DFT results

vdW-DF3-opt1 predicts that antifluorite Mg<sub>2</sub>C (-1.5% biaxial strain in the (001) plane) has an E(ε) − E(0) of 6.496 meV atom⁻¹ and an average in-plane stress (tensile positive) of -4.604 GPa.
MEAM (force field) gives δ-Al<sub>3</sub>Ni<sub>2</sub> (+2.25% shear strain between [0001] and [11-20]) (remark: without LO-TO splitting) a highest Γ-point phonon frequency of 420 1/cm.
r2SCAN predicts that HfGeS (P4/nmm) (remark: doubtful) has a density of states within about 0.4 eV of the Fermi energy of 0.089 states/eV per atom.
HSE06 predicts that Au<sub>2</sub>CdSnS<sub>3</sub>Se (Cm) has a mean bond length between the Au site and its 4 nearest neighbours of 2.700 Å.
PBEsol predicts that HfZr<sub>2</sub>TiO<sub>8</sub> (Imm2) (remark: without LO-TO splitting) has a highest Γ-point phonon frequency of 784 1/cm.
LDA predicts that KNaCa2Br6 (R3) has a harmonic average of the effective mass of holes over crystal directions of 0.871 m0.
PBEsol gives CuAl2Se3Br (Cm) (remark: without LO-TO splitting) a highest Γ-point phonon frequency of 398 1/cm.
r2SCAN predicts that GaAlAs2 (P3m1) (+0.5% biaxial strain in the (0001) plane) has a unit-cell parameter a of 4.020 Å, a cell length c of 6.577 Å, a volumetric mass density of 4.449 g cm⁻³, a nearest-neighbor distance averaged over all atoms of 2.461 Å, a minimum distance from Ga to its nearest neighbors of 2.464 Å and a largest Ga–ligand distance in the first coordination shell of 2.466 Å.
PBEsol gives Ti<sub>2</sub>WCu (Fm-3m) a room-temperature resistivity of 16.3 μΩ·cm.
MACE-MPA-0 (machine-learned potential) predicts that MnCoPtNi (Pmmm) (-1.5% biaxial strain in the (001) plane) has a lowest q = 0 optical phonon frequency ν<sub>opt</sub> (minus sign if imaginary) of 145.0 1/cm.
r2SCAN predicts that Ti<sub>2</sub>PtNiSi<sub>2</sub> (Pmn2<sub>1</sub>) (on the lattice of Ti2PtPdSi2) has a nearest-neighbor distance averaged over all atoms of 2.485 Å and a mean bond length between the Ni site and its 12 nearest neighbours of 2.730 Å.
PBEsol predicts that BaSrS2O6 (R-3) has an incompressibility of 48 GPa.